| crystal | method | remark | result |
|---|---|---|---|
| AlP(110) with a Si3Ge(112) [diamond structure (110)] overlayer | r2SCAN+rVV10 | not checked against measurements | VBO (Si3Ge − AlP) 1.31 eV; CBO (Si3Ge − AlP) -0.11 eV |
| BiAlO3(11-20) with a CuAlSe2(110) overlayer | r2SCAN+rVV10 with HSE06 band edges | - | VBO (CuAlSe2 − BiAlO3) 2.54 eV |
| SiB3(010) with an InAs(110) overlayer | r2SCAN+rVV10 with HSE06 band edges | - | VBO (InAs − SiB3) 0.47 eV; CBO (InAs − SiB3) -1.42 eV |
| CaSc2O4(001) with a Na2S(110) overlayer | r2SCAN+rVV10 with HSE06 band edges | - | VBO (Na2S − CaSc2O4) 1.53 eV; CBO (Na2S − CaSc2O4) -0.08 eV |